DFT results

non-crystalline In-Zn oxide of metal composition In:Zn = 1:2, O atom (neighbours Zn at 1.95 Å (which has 4 O), Zn at 2.00 Å (4 O), In at 2.06 Å (6 O), In at 2.31 Å (5 O)), sample 1, generated by quenching, no defect introduced, smeared by 1 eV, energy axis anchored to the peak position measured for ZnO
functional: LAK with a full core hole on r2SCAN geometries
remark: such values missed their lab check; a learned potential made the glass
O K-edge absorption onset at a cross section of 0.25 Mb: 531.41 eV
O K-edge XAS centroid (528–548 eV): 538.66 eV
position of the 1st of 3 absorption peaks at the O K edge: 533.1 eV
position of the 2nd of 3 oxygen K-edge absorption peaks: 537.9 eV
energy of the 3rd of 3 peaks in the O K-edge XAS spectrum: 539.8 eV